Calculated properties

With DFT-PBEsol, we obtain for intermetallic CaMgNiGa2 (space group #123) (1.5 GPa) a cell volume per atom of 19.3 Å³ per atom.
Calculations on β-MnNi (uniaxial [001] strain of +1%) with PET-OMat-S (machine-learned potential) yield an energy relative to the unstrained structure of 0.185 meV atom⁻¹ and an applied uniaxial stress (σ > 0 for tension) of 0.439 GPa.
Calculations on intermetallic V6PdPt (space group #200) with SevenNet-l3i5 (machine-learned potential) yield an E_f of -0.28 eV atom⁻¹.
With PET-OMAD-S (machine-learned potential), we obtain for Sr2SnAs2 (space group Immm) a lowest Γ-point phonon frequency excluding acoustic modes (imaginary reported as negative) of 80.15 cm⁻¹.
Calculations on HfV3C3Si (space group R3m) with hybrid DFT (HSE06) yield a calculated electronic band gap of 0.00 eV.
Calculations on SrMg5Bi4 (space group P-3m1) with DFT (r2SCAN) yield an orientationally averaged effective hole mass (harmonic average) of 0.115 m_0.
With PET-MAD-S 1.6 (machine-learned potential), we obtain for SrCuSeF (space group P4/nmm) an E_f of -2.28 eV atom⁻¹.
Calculations on SnZnHf2O6 (space group R3) with r2SCAN+rVV10 yield an E_f of -2.82 eV atom⁻¹.
With r2SCANh, we obtain for the lead sulfide PbS3 (space group #11) (1.5 GPa) (remark: doubtful) a calculated minimum direct band gap of 0.583 eV.
Calculations on intermetallic LaHgPb (space group #186) with PET-MAD-S 1.6 (machine-learned potential) (remark: doubtful: it relaxed to a cell whose proportions differ from the given one's by over 8%) yield a bulk elastic modulus of 51 GPa.
Calculations on GaSbSe3 (space group #9) with DFT-PBEsol yield a theoretical density of 5.321 g/cc, a ⟨dNN⟩ of 2.463 angstrom, a lattice parameter along the a axis of 10.62 angstrom, a b of 7.346 angstrom, a c-axis length of 7.125 angstrom and a cell angle beta (conventional cell) of 105.8 degrees.
With SCAN, we obtain for intermetallic Y3CuAg2Al3 (space group #189) (remark: doubtful: it includes the strain energy of another functional's geometry) an E_f of -0.55 eV atom⁻¹.